First-principles data

Calculations on vanadium (V, which isn't a vacancy) on Al's site in α-Al2O3 (space group R-3c) with DD-RSH-CAM yield a shortest V–O bond length, q = +2 of 1.74 Å, a V off-site displacement, q = +2 of 0.02 Å, a shortest V–O bond length, q = +1 of 1.79 Å, a V off-site displacement, q = +1 of 0.04 Å, a shortest V–O bond length, q = 0 of 1.94 Å and a V off-site displacement, q = 0 of 0.02 Å. With ωB97M-V//r2SCAN+rVV10, we obtain for HNMe2 adsorbed on hydroxylated hexagonal La2O3(0001), with 10.0 OH per nm² (coverage 0.83 per nm², intact) (remark: not checked against measurements; one of several forms of this termination; the surface is metastable, as it has a lower form; a bond of the surface opens) an adsorbate binding energy E_b (more negative = stronger binding) of -0.82 eV. Calculations on the reaction Si2H6* → 2 SiH3* on W(110) with r2SCAN+rVV10//rev-vdW-DF2 (remark: the same calculation in rev-vdW-DF2 missed its lab check; an adsorbate has partly split; it probably has a faster way to split) yield an E_a from the adsorbed reactant of 0.76 eV. With r2SCAN+rVV10, we obtain for the band of the Si-N stretch of NH2 bonded to Hf and Si (mixed with the motion of the slab's own bonds; one mode per cell) at the reacting site after the step N-H* + Hf(NMe2)4 → N-Hf(NMe2)3* + HNMe2 on β-Si3N4(0001) with surface densities of 6.0 nm⁻² for NH2 and 6.0 nm⁻² for NH (lateral cell size 1.5 nm²) (remark: not checked against measurements; the product may have lower forms) an IR intensity per cell with the field normal to the surface of 59 km/mol.